Computed values

a-HfO<sub>2</sub> slab with 6.7 surface OH per nm², trimethylindium adsorbed on a full inhibitor layer of butanethiol (bound by BuSH + OH* → C4H9S* + H2O; 3.3 per nm²), 10 Pa gas pressure, 1.19 nm² cell by transition-state theory on r2SCAN+rVV10 (remark: not checked against measurements; one patch of a glass that a learned potential made; with estimated vibrations) → log10 of the equilibrium fractional coverage by the intact molecule at 250 °C, ignoring reactions -5.7